DFT results

Calculations on Ga2NP in R-3m, #166 with LDA yield a density of states within about 0.2 eV of the Fermi level of 0.279 states/eV per atom and a mean Fermi velocity of 8.806 10⁵ m/s.